We ran DFT (r2SCAN) on Mo<sub>9</sub>Se<sub>11</sub> (P6<sub>3</sub>/m) and found that its bulk modulus is 36 GPa. We ran DFT (PBEsol) on LaIrAs (I4<sub>1</sub>md) and found that its resistivity at 300 K is 132.2 μΩ cm. We ran DFT (r2SCAN) on CuBTeS (Cc) and found that its calculated band gap is 1.15 eV. When MgMnTe<sub>2</sub> (P-4m2) is calculated with r²SCAN+DMFT at 600 K with no U on the anions, paramagnetic, at long wavelengths, the long-wave refractive index by DMFT is 2.26. We ran Boltzmann equation in r²SCAN+rVV10 on ScNbNi2Sn2 (R3m) and found that its share of the lattice thermal conductivity that is tunnelling between modes at 300 K by the Boltzmann equation in r2SCAN is 1.00 %, its ratio of the best direction's lattice thermal conductivity to the worst's at 300 K by the Boltzmann equation in r2SCAN is 1.17, its lattice thermal conductivity in its worst direction at 300 K by the Boltzmann equation in r2SCAN is 11.18 W/(m K), its mean width of the phonons, as a share of their frequency, at 300 K by the Boltzmann equation in r2SCAN is 0.60 %, its mean lattice thermal conductivity at 300 K by the Boltzmann equation in r2SCAN is 12.47 W/(m K) and its mean lattice thermal conductivity in r2SCAN with dispersion forces at 300 K in grains of 20 nm is 3.8 W/(m K). When Na<sub>3</sub>Zn<sub>2</sub>SbO<sub>6</sub> (C2/m) is calculated with hybrid DFT (HSE06), the volume is 11.2 Å³/atom. We ran r²SCAN+rVV10 on Ba3TaAs3O (Pnma) and found that its lattice thermal conductivity in its best direction at 300 K by the Boltzmann equation in r2SCAN is 2.63 W/(m K). We ran r²SCAN+rVV10 on chalcopyrite ZnSiAs<sub>2</sub> (remark: without LO-TO splitting) and found that its highest zone-center phonon is 400 cm-1. We ran DFT (r2SCAN) on Ca<sub>3</sub>MgH<sub>2</sub> (Cmcm) and found that its plasma energy in r2SCAN is 2.86 eV, its resistivity at 300 K of a square wire 8 nm wide in r2SCAN is 28.5 μΩ cm, its phonon-limited resistivity at 77 K by Ziman's formula in r2SCAN is 4.78 μΩ cm, its Drude lifetime of the electrons at 300 K in r2SCAN is 20.5 fs, its rise of the phonon-limited resistivity with temperature at 300 K is 0.383 % per K and its ratio of the highest to the lowest resistivity by direction in r2SCAN is 2.90. When In<sub>3</sub>AlSb<sub>4</sub> (P-43m) is calculated with an optimally tuned hybrid with spin-orbit coupling, the calculated band gap is 0.62 eV. We ran DFT (r2SCAN) on GaGeO3 (P-31m) and found that its formation energy is -1.80 eV/atom. We ran HSE06+D3 on Bi<sub>3</sub>InSe<sub>6</sub> (R3m) and found that its highest vibration at Γ, without the longitudinal shift, in HSE06 is 199 cm⁻¹, its share of the strongest infrared line in the strength of all, in HSE06 is 40 %, its strength of the strongest infrared line in HSE06 is 1856 km/mol per formula unit and its strength per volume of all the infrared lines in HSE06 is 17.68 km/mol per Å³. When CuPtSbS<sub>3</sub> (P2<sub>1</sub>2<sub>1</sub>2<sub>1</sub>) is calculated with DD-r²SCANH with spin-orbit coupling, the calculated band gap is 0.91 eV. When the (10-17) surface of P2Te3 (R-3m) is calculated with r²SCAN+D4, the surface energy is 0.14 J/m2. When TaTe<sub>3</sub> (Cmcm) is calculated with the bands' velocities (r²SCAN, with PBEsol's spin-orbit correction), the plasma energy in r2SCAN is 2.86 eV. We ran hybrid DFT (HSE06) on Mg<sub>2</sub>ZnTe<sub>3</sub> (Cc) and found that its calculated least direct gap is 2.87 eV. We ran DFT (r2SCAN) on Ba<sub>6</sub>ZrO<sub>8</sub> (I4/mmm) and found that its shear modulus is 45 GPa and its Young's modulus is 114 GPa. We ran DFT (r2SCAN) on Mn<sub>3</sub>Co<sub>4</sub>Ga (P4/mmm) and found that its largest atomic moment is 3.07 μB, its magnetisation is 1.54 T, its size of the spin polarisation at Fermi level is 79 % and its lead of parallel spins over the best other order is 24 meV per magnetic atom. When sodalite-type Ca<sub>4</sub>Al<sub>6</sub>O<sub>12</sub>Te is calculated with Boltzmann equation in the hybrid HSE06, the mean width of the phonons, as a share of their frequency, at 300 K by the Boltzmann equation in HSE06 is 2.44 %. When bixbyite In<sub>2</sub>O<sub>3</sub> is calculated with G0W0 with spin-orbit coupling, the calculated band gap is 2.85 eV. In experiments on it, the band gap is 2.7 eV (bixbyite, indirect, from optical absorption, approximate). When Cs<sub>2</sub>LiAl<sub>3</sub>F<sub>12</sub> (R-3m) is calculated with DFT (r2SCAN), the shear modulus is 34 GPa and the Young's modulus is 86 GPa. We ran DFT (r2SCAN) on MgCd<sub>3</sub>Se<sub>4</sub> (P-43m) and found that its magnetic moment is 0.00 μB/atom. When MgNi<sub>4</sub>O<sub>8</sub> (R-3m) (temperature: 300, mass of: Mg, mass: 137.0) is calculated with Boltzmann equation in r²SCAN+U, with Mg's mass set to 137, the mean width of the phonons, as a share of their frequency, at 300 K by the Boltzmann equation in r2SCAN+U, with one element's mass changed is 0.75 %, the share of the lattice thermal conductivity that is tunnelling between modes at 300 K by the Boltzmann equation in r2SCAN+U, with one element's mass changed is 1.92 %, the share of the heat-carrying phonons' scattering that is by four-phonon collisions at 300 K by the Boltzmann equation in r2SCAN+U, with one element's mass changed is 4.2 % and the free path beyond which half of the heat is carried at 300 K by the Boltzmann equation in r2SCAN+U, with one element's mass changed is 32.9 nm. When Fe5O(PO4)3 (P21/m) is calculated with r²SCAN+U, the magnetic moment is 0.00 μB/atom.